RhAl (Pm-3m), slip by 1/2[1-11] on (110) by LDA on r²SCAN geometries (remark: not checked against measurements) -> fault energy after the whole slip (relaxed only along the normal) 1322 mJ/m²
amorphous Si3N4 with 4.3 NH2 and 4.3 NH per nm², reaction NH2* + Hacac → acac* + NH3 (Hacac = acetylacetone (enol)), 1.16 nm² cell by r²SCAN+rVV10 (remark: one patch of a glass that a learned potential made; the slab has a lower form) -> lower bound on the transition state's imaginary frequency 111 cm-1, zero-point correction to the transition-state energy (relative to the separated reactants) 0.07 eV
gas-phase dissociative electron attachment e⁻ + InMe2(NH2) → InMe2⁻ + NH2 by r²SCAN-D4//ωB97X-D3(BJ) (remark: not checked against measurements) -> thermochemical threshold energy at 0 K 1.88 eV
(2×2)-O/Ru(0001) (0.25 ML, hcp hollow), surface O atom (bonded to Ru, and to Ti of the adsorbate; 0.8 Å above the adsorbate-free surface's top heavy atom) beside intact adsorbed TiCl4, θ = 0.99 nm⁻² by RPBE ΔSCF on r²SCAN+rVV10 geometries (remark: its lab check passed, but had no case like this; partly dissociated, with a bond stretched by over 18%; at best metastable, as a reacted form is lower; a bond of the surface opens) -> core-level O 1s binding energy (from the Fermi level, calibrated to one measured line) 529.74 eV